DFT results

At the a mean-field microkinetic model on RPBE//rev-vdW-DF2 (worse than guessing on published processes) level, thermal ALD of RhSi on Si-terminated MnP-type RhSi(011) (axes b < a < c) from Rh(acac)(CO)2, then SiH3CH3 (doses: 10 Pa for 2 s then 100 Pa for 10 s, with 5 s purges, acac: acetylacetonate) (remark: this model missed its lab check; growth from the precursor alone may be false; the precursor already loosens a ligand as it lands; the model has no sink for the precursor's carbon, so any that stays limits growth; self-limited growth, with solid SiO2 favoured) shows a net Rh growth per cycle at 300 °C of 0.34 atoms/nm² and a net Si growth per cycle at 300 °C of 0.46 atoms/nm².